| Compound | Space group | System | Functional | Remark | Result |
|---|---|---|---|---|---|
| HfO2 on the In-terminated InP(001) surface | - | model's only In atom bonded to two P, one H and one O in the InP in a stack | PBEsol on HSE06 geometries | atoms' shifts narrowly missed their lab check; one small model of the interface | initial-state In 3d binding-energy shift (relative to the mean line inside the InP) -0.16 eV |
| scission of surface-bound COH into surface-bound OH and a carbon adatom on the Al/Sc termination of Al3Sc(111) | - | - | r2SCAN+rVV10//rev-vdW-DF2 | the same calculation in rev-vdW-DF2 missed its lab check; no saddle, as the path falls straight to the products | barrier along the proposed path, relative to the adsorbed reactant 0.38 eV |
| interstitial H in non-crystalline InGaZnO4 | - | simulation cell of 168 atoms, sample ID 5 | r2SCAN + transition-state theory | a learned potential made the glass; the activation energy is too high, to judge by measurements | activation energy for defect diffusion (charge +1, 100–400 °C) 1.15 eV; log10 of the diffusion prefactor in cm²/s (charge +1, 100 to 400 °C) -1.9 |
| SiOCH model surface of methylated a-SiO2 (2.8 Si-CH3/nm², 1.4 OH/nm²) | - | reaction Hacac → acac* + H* (by O-H scission, opening one of the surface's Si-O bonds; Hacac = acetylacetone (enol)), surface cell area 1.45 nm², p = 10 Pa | transition-state theory on rev-vdW-DF2//r2SCAN+rVV10 | this method missed its lab check on sticking probabilities; a lower path may exist; one patch of a glass that a learned potential made; the slab may have a lower form; with estimated vibrations | base-10 logarithm of the per-site net rate in s⁻¹ at 150 °C, assuming no competing reactions -13.1; base-10 logarithm of the per-site net rate in s⁻¹ at 250 °C, assuming no competing reactions -10.9; base-10 logarithm of the per-site net rate in s⁻¹ at 350 °C, assuming no competing reactions -9.4; base-10 logarithm of the per-site net rate in s⁻¹ at 450 °C, assuming no competing reactions -9.1 |
| gas-phase ion-pair formation e⁻ + Mo(NtBu)2(NMe2) → Mo(NtBu)2⁺ + NMe2⁻ + e⁻ | - | - | PBE0-D3(BJ)//ωB97X-D3(BJ) | not checked against measurements | thermochemical reaction threshold ΔE(0 K) 9.29 eV |
| polar orthorhombic (Pca21) HfO2 with Si on 6.25% of the cation sites and uncompensated vacancies on 3.12% of the O sites | - | stress-free, one quasi-random Hf30Si2O62 cell, uniform polarization reversal with the polar and spacer layers swapping roles | GGA-PBEsol | not checked against measurements | ferroelectric switching barrier 66.6 meV per formula unit; ΔE between final and initial polarization states, E_final − E_initial, with dopants kept on their original sites 48.4 meV per formula unit; c-axis spontaneous polarization, half the polarization change on switching 43.8 μC cm⁻² |
| fluorinated wurtzite ZnO(10-10), with 11.9 F per nm² | - | O atom (in CHO2; bonded to C, and to 2 Zn of the surface) of reacted HCOOH (split into CHO2 (on Zn) and H (on O)), coverage 0.75 per nm² | r2SCAN+rVV10 | the surface is metastable, as it has a lower form; other products may be lower | r(O-C) 1.29 Å; minimum adsorbate–substrate bond length d(O–Zn) 2.04 Å; longest O–Zn bond length to the surface 2.13 Å; z coordinate relative to the highest non-hydrogen atom of the slab without adsorbate -0.7 Å |
| Sc-doped wurtzite AlN with Sc on 8.33% of cation sites | - | (0001) layer, -2% biaxial strain, one quasi-random Al44Sc4N48 structure, lowest polarization-inversion path found with no constraint on the path, 48 formula units | HSE06 on r2SCAN+rVV10 geometries | - | computed band gap (at the transition state) 5.07 eV |
| electron-induced heterolytic cleavage ReO(NH2) → Re(NH2)⁺ + O⁻ in the gas phase | - | - | r2SCAN-D4//ωB97X-D3(BJ) | not checked against measurements | thermochemical reaction threshold ΔE(0 K) 12.65 eV |
| clean Rh(111) | - | C atom (in C5O5W; bonded to O and W, and to Rh of the surface; one of 2 alike) of the adsorbed product of the step W(CO)5* → W(CO)4* + CO* (earlier: W(CO)6 dissociates at its bond to CO), areal coverage of 1.01 per square nanometer | PBEsol ΔSCF on r2SCAN+rVV10 geometries | its lab check passed, but had no case like this; the product may have lower forms | carbon 1s electron binding energy below the Fermi level after calibration against a single experimental peak 285.48 eV |
| aqueous oxidation of the Si-H bond of Si(OSiH3)2(SiH3)-H (a cluster model of silicon's native oxide) by peracetic acid | - | 1 M etchant, +3 explicit H2O, multi-step oxidation | ωB97M-V/SMD//B3LYP-D4 | this method missed its lab check; the change with temperature is unreliable | largest free energy barrier at 80 °C measured from the reactants or any preceding minimum 113.9 kJ mol⁻¹; decadic logarithm of the Eyring–Polanyi rate per bond in s⁻¹ at 80 °C with etchant at 1 mol dm⁻³ -4.0 |
| aqueous equilibrium [SiO2F2]²⁻ + HF + H2O ⇌ [SiF3(OH)3]²⁻ | - | - | ωB97M-V/C-PCM//B3LYP-D4 with no outer waters | not checked against measurements, and ωB97M-V/SMD's mean absolute error on binding constants is 8.1 log units | log_10 K (25 °C) 15.2 |
| amorphous phase of In-Ga-Zn-O with 2:1:1 cation stoichiometry | - | O atom (of a hydroxyl; neighbours In at 2.13 Å (which has 5 O), In at 2.27 Å (6 O); H at 0.969 Å; 0.97 Å from the defect) at interstitial H (charge -1; as a hydroxyl; nearest metals In at 2.6 Å, In at 2.7 Å, Zn at 2.8 Å, Ga at 2.8 Å and Zn at 3.2 Å) | r²SCAN | such values missed their lab check; a learned potential made the glass; it may ionize in a larger cell; metals trap two of the electrons, and in HSE06 such forms are almost never as stable as charge +1; the sign means little, as η is near 1 | ¹⁷O quadrupolar coupling constant C_Q 7.01 MHz; asymmetry parameter η of the electric field gradient tensor 0.86 |
| AlN | - | chlorine interstitial | DD-RSH-CAM | a lower state may be missing; this method missed its lab check | highest stable charge q 1 e; q_min (lowest stable charge state) -1 e |
| amorphous In-Ga-Zn oxide (In:Ga:Zn = 2:1:3) | - | Zn atom (bonded to 4 O; 3.41 Å from the defect) at an O vacancy holding one H (charge -1; as H on metal; the missing O was bonded to 2 In and 1 Zn; nearest metals Zn at 1.8 Å, In at 2.1 Å, In at 2.3 Å, In at 3.3 Å and In at 3.4 Å) | r²SCAN | not checked against measurements; a learned potential made the glass; metals trap two of the electrons, and in HSE06 such forms are almost never as stable as charge +1; includes a lasting rearrangement of the glass; without the cell's charged background, about 0.2 eV higher per unit of positive charge; with the core hole its sign may differ | initial-state contribution to the Zn 1s binding energy shift from the average over Zn atoms in the defect-free film 0.36 eV; Zn 1s binding energy shift without final-state effects, relative to the same atom in the absence of the defect 0.09 eV |
| (001)-oriented monoclinic HfO2 on amorphous SiO2 | - | O atom (bonded to 2 Hf at 2.05 to 2.09 Å and 1 La at 2.25 Å; bonded to the added La; 2.0 Å into the monoclinic HfO2 from the interface) at an O vacancy with 2 La in place of 2 Hf beside it (charge 0; 0.9 Å into the monoclinic HfO2 from the interface) in a stack | HSE06 ΔSCF | atoms' shifts narrowly missed their lab check; one small model of the interface; includes a wider rearrangement of the stack | O 1s BE shift vs. the mean BE inside defect-free m-HfO2 -0.43 eV |
| Si(CH3)2 adsorbed on the Mo(110) surface | - | - | RPBE//rev-vdW-DF2 | the same calculation in rev-vdW-DF2 missed its lab check | formation energy relative to CH4(g), SiH4(g) and H2(g) 0.24 eV |
| orthorhombic Al2Ti | Cmmm | antisite disorder, degree of long-range order η = 0.74, 1 for perfect order, 0 for a random alloy, no lattice vibrations, isotropic average | LDA + Kubo-Greenwood on PBEsol geometries | not checked against measurements; run without spin, though such a defect may be magnetic | ρ0 145 uOhm cm |
| dissociative ionization of gaseous SnCl2I2 into SnCl2I + I⁺ + 2 e⁻ by electron impact | - | - | ωB97M-V//ωB97X-D3(BJ) | not checked against measurements | thermochemical reaction threshold ΔE(0 K) 12.60 eV |
| SiHCl3 adsorbed on the (131) surface of C54-phase TiSi2 with mixed Si/Ti termination (lattice parameters a < b < c) | - | - | r2SCAN+rVV10//rev-vdW-DF2 | the same calculation in rev-vdW-DF2 missed its lab check | E_ads (negative if bound) -1.00 eV; formation energy relative to HCl(g), SiH4(g) and H2(g) -3.54 eV |
| adsorbed SiHCl3 on a bare β-Ga2O3 (010) surface | - | coverage 0.73 × 10¹⁴ cm⁻², molecular state | RPBE-D3//r2SCAN+rVV10 | not checked against measurements; the surface is metastable, as it has a lower form; at best metastable, as a reacted form is lower in r2SCAN+rVV10 | adsorption energy E_ads (negative = exothermic) -1.34 eV |
| aqueous-phase NH2OH | - | singlet, protonated at O on N; ligand, in any protonation state: hydroxylamine | ωB97M-V/SMD//B3LYP-D4 with 12 explicit outer waters | - | average total IAO charge on the outer-sphere water molecules -0.06 e |
| gaseous ZnH(OtBu) | - | - | PBE0-D3(BJ) | - | Zn-H bond length (central atom to ligand) 1.497 Å; Zn-O bond length (central atom to ligand) 1.764 Å; IAO partial charge of the central Zn atom 1.20 e; Q_Bader of the central Zn 0.94 e |
| InMe3 adsorbed on Si(100)-(2×1), with one F on each dimer atom | - | coverage 0.85 per nm², reacted: split into InC2H6F (with F from the surface, unbound) and CH3 (on Si), 1 In-C bond opened | HSE06-D3//r2SCAN+rVV10 | not checked against measurements; other products may be lower | reactive chemisorption energy, gas-phase reference (negative = exothermic) -1.65 eV |